DFT results

tetragonal Fr4Ca3Cl10 (I4/mmm, tetragonal) | r2SCAN+rVV10 | electron effective mass for density of states calculations 0.50 mₑ | effective density of states in the conduction band at 300 K 8.8e+18 cm^-3 | CB1–CB2 separation 0.45 eV | hole effective mass mh* 6.2 mₑ | density-of-states mass md* for holes 10 mₑ | effective density of states in the valence band at 300 K 8.2e+20 cm^-3